Calculated properties

Q: What does HISS give for an O vacancy with added F near the interface of amorphous HfO2 on monolayer WSe2 (a-HfO₂ side of interface 1, d = 2.0 Å) (remark: one site in one model; includes a wider rearrangement of the stack; not checked against measurements)?
A: The dissociation energy for release of a free F atom, defect charge q = +1 in both initial and final states is 7.56 eV.

Task: estimate the HISS result for N on O's site with added F near the interface of amorphous SiO2 on amorphous InGaZnO4 (model 2) (3.5 Å into the amorphous InGaZnO4 from interface 1) (remark: one site in one model; includes a wider rearrangement of the stack; an unsure charge correction; not checked against measurements).
Answer: binding energy E_b referenced to an isolated F atom, positive for a bound state, for the Fermi level at the valence band maximum of amorphous InGaZnO₄ 12.28 eV and binding energy of F relative to a free F atom (positive if bound), Fermi level at midgap of amorphous InGaZnO₄ 6.75 eV

Q: What does HSE06 give for a silicon dangling bond (three carbon neighbors) with added fluorine near the interface between SiO₂ and the (11̄00) face of 4H-SiC (depth 0.4 Å in 4H-SiC, interface 2) (remark: one site in one model; the site was built around H, so may be tight; a lower structure may be missing; not checked against measurements)?
A: The energy released on capture of an isolated fluorine atom from vacuum (E_F − E_V = 0 in 4H-SiC) is 3.77 eV, the energy gain on capture of a neutral F atom from vacuum (Fermi level at the centre of the 4H-SiC gap, positive if exothermic) is 5.34 eV and the binding energy with respect to free atomic fluorine for a Fermi level at the 4H-SiC conduction-band edge (positive means favourable) is 5.91 eV.

Q: What does r²SCAN give for a trivalent silicon defect (bonded to two Si and one O) capped with F near the (001) Si/HfO₂ interface (depth 0.6 Å in the Si, lower (001) face against HfO₂, interface 2) (remark: one site in one model; the site was built around H, so may be tight; a lower structure may be missing; not checked against measurements)?
A: The dissociation energy for release of a free F atom, defect charge q = 0 in both initial and final states is 6.32 eV, the binding energy E_b with respect to a free F atom (E_F at the Si VBM, E_b > 0 if bound) is 6.32 eV, the BE relative to gas-phase atomic F (E_F = (E_C + E_V)/2 of Si, positive = favorable binding) is 6.32 eV and the binding energy E_b with respect to a free F atom (E_F at the Si CBM, E_b > 0 if bound) is 6.31 eV.

Q: What does HSE06 give for an N vacancy with added F near the interface of SiO2 on the polar faces of GaN (1.3 Å from the SiO₂/Ga-face GaN(0001) interface (interface 1), on the GaN side) (remark: one site in one model; the defect moves or rebonds away from this site; includes a wider rearrangement of the stack; not checked against measurements)?
A: The dissociation energy for release of a free F atom, defect charge q = 0 in both initial and final states is 4.57 eV and the fluorine binding energy referenced to the isolated atom in the n-type limit (Fermi energy at the CBM of GaN, positive if favorable) is 4.39 eV.

Task: estimate the HISS result for an O vacancy with added F near the interface of amorphous Al2O3 on amorphous In3GaZn2O8 (0.4 Å into the amorphous In3GaZn2O8 from interface 1) (remark: one site in one model; not checked against measurements).
Answer: dissociation energy for release of a free F atom, defect charge q = +1 in both initial and final states 6.55 eV

Q: What does HISS give for V_O–F complex near the a-Al₂O₃/a-InGaZnO₄ interface (a-InGaZnO₄ side of interface 1, d = 2.4 Å) (remark: one site in one model; not checked against measurements)?
A: The dissociation energy for release of a free F atom, defect charge q = +1 in both initial and final states is 6.22 eV and the binding energy E_b referenced to an isolated F atom, positive for a bound state, for the Fermi level at the conduction band minimum of amorphous InGaZnO₄ is 5.59 eV.

Q: What does HSE06 give for a Si dangling bond (backed by two Ge and one Si) with added F near the interface of HfO2/SiO2 on Si0.75Ge0.25(001) strained to Si (0.6 Å inside Si₀.₇₅Ge₀.₂₅ from its lower (001) interface with SiO₂ (interface 4)) (remark: one site in one model; the site was built around H, so may be tight; a lower structure may be missing; not checked against measurements)?
A: The dissociation energy for release of a free F atom, defect charge q = 0 in both initial and final states is 5.35 eV, the binding energy (BE) relative to gas-phase atomic F (E_F − E_VBM = 0 in Si₀.₇₅Ge₀.₂₅, positive means bound) is 5.35 eV, the F binding energy E_b (free-atom reference, positive if bound, E_F at Si₀.₇₅Ge₀.₂₅ midgap) is 5.35 eV and the fluorine binding energy referenced to the isolated atom in the n-type limit (Fermi energy at the CBM of Si₀.₇₅Ge₀.₂₅, positive if favorable) is 4.93 eV.

Task: estimate the HISS result for V_O–F complex near the a-Al₂O₃/a-InGaZn₄O₇ interface (a-InGaZn₄O₇ side of interface 1, d = 6.4 Å) (remark: one site in one model; not checked against measurements).
Answer: dissociation energy for release of a free F atom, defect charge q = +1 in both initial and final states 5.72 eV and binding energy E_b referenced to an isolated F atom, positive for a bound state, for the Fermi level at the conduction band minimum of amorphous InGaZn₄O₇ 4.61 eV

Task: estimate the HSE06 result for an O vacancy with added F near the interface of Si4O5N2 on Si(001) (0.3 Å into the amorphous Si4O5N2 from interface 1) (remark: one site in one model; its depth differs with its charge; not checked against measurements).
Answer: binding energy E_b with respect to a free F atom (E_F at the Si VBM, E_b > 0 if bound) 4.85 eV

Task: estimate the HSE06 result for V_O–F complex near the a-HfO₂/a-SiO₂ interface (a-HfO₂ side of interface 1, d = 0.3 Å) (remark: one site in one model; a lower structure may be missing; its depth differs with its charge; not checked against measurements).
Answer: binding energy E_b referenced to an isolated F atom, positive for a bound state, for the Fermi level at the valence band maximum of amorphous HfO₂ 2.88 eV and binding energy of F relative to a free F atom (positive if bound), Fermi level at midgap of amorphous HfO₂ 5.66 eV

Task: estimate the HISS result for a Si dangling bond (backed by three Si) with added F near the interface of nitrided SiO2 on Si(001) (d_int = 1.4 Å (in Si, from interface #1)) (remark: one site in one model; the site was built around H, so may be tight; a lower structure may be missing; not checked against measurements).
Answer: dissociation energy for release of a free F atom, defect charge q = 0 in both initial and final states 5.70 eV, binding energy E_b with respect to a free F atom (E_F at the Si VBM, E_b > 0 if bound) 5.67 eV, BE relative to gas-phase atomic F (E_F = (E_C + E_V)/2 of Si, positive = favorable binding) 5.70 eV and binding energy E_b with respect to a free F atom (E_F at the Si CBM, E_b > 0 if bound) 5.46 eV

Q: What does HISS give for a Ga dangling bond (backed by two As and one O) with added F near the interface of Al2O3 on cation-terminated In0.5Ga0.5As(001) (in In₀.₅Ga₀.₅As, 0.3 Å from the lower cation-terminated In₀.₅Ga₀.₅As(001)/Al₂O₃ interface (no. 2)) (remark: one site in one model; the site was built around H, so may be tight; a lower structure may be missing; the passivant also bonds to other atoms; not checked against measurements)?
A: The dissociation energy for release of a free F atom, defect charge q = 0 in both initial and final states is 5.58 eV, the binding energy (BE) relative to gas-phase atomic F (E_F − E_VBM = 0 in In₀.₅Ga₀.₅As, positive means bound) is 4.19 eV, the F binding energy E_b (free-atom reference, positive if bound, E_F at In₀.₅Ga₀.₅As midgap) is 4.61 eV and the fluorine binding energy referenced to the isolated atom in the n-type limit (Fermi energy at the CBM of In₀.₅Ga₀.₅As, positive if favorable) is 5.03 eV.

Task: estimate the HSE06 result for a trivalent silicon defect (bonded to two Si and one O) capped with F near the (001) Si/Al₂O₃ interface (depth 0.6 Å in the Si, lower (001) face against Al₂O₃, interface 2) (remark: one site in one model; the site was built around H, so may be tight; a lower structure may be missing; not checked against measurements).
Answer: dissociation energy for release of a free F atom, defect charge q = 0 in both initial and final states 6.05 eV, binding energy E_b with respect to a free F atom (E_F at the Si VBM, E_b > 0 if bound) 5.75 eV, BE relative to gas-phase atomic F (E_F = (E_C + E_V)/2 of Si, positive = favorable binding) 5.99 eV and binding energy E_b with respect to a free F atom (E_F at the Si CBM, E_b > 0 if bound) 5.43 eV

Task: estimate the HSE06 result for an O vacancy with added F near the interface of amorphous Al2O3 on β-Ga2O3(-201) (1.1 Å into the amorphous Al2O3 from interface 1) (remark: one site in one model; not checked against measurements).
Answer: dissociation energy for release of a free F atom, defect charge q = +1 in both initial and final states 7.17 eV and binding energy (positive if bound) relative to a free F atom (Fermi level at the CBM of β-Ga2O3) 6.29 eV

Task: estimate the r²SCAN result for V_O–F complex near the a-HfO₂/a-InGa₃Zn₂O₈ interface (a-HfO₂ side of interface 2, d = 0.1 Å) (remark: one site in one model; not checked against measurements).
Answer: dissociation energy for release of a free F atom, defect charge q = +1 in both initial and final states 6.11 eV

Q: What does HSE06 give for V_O–F complex near the a-HfO₂/a-InGaZn₄O₇ interface (a-InGaZn₄O₇ side of interface 2, d = 0.9 Å) (remark: one site in one model; not checked against measurements)?
A: The dissociation energy for release of a free F atom, defect charge q = +1 in both initial and final states is 5.70 eV and the binding energy E_b referenced to an isolated F atom, positive for a bound state, for the Fermi level at the conduction band minimum of amorphous InGaZn₄O₇ is 4.94 eV.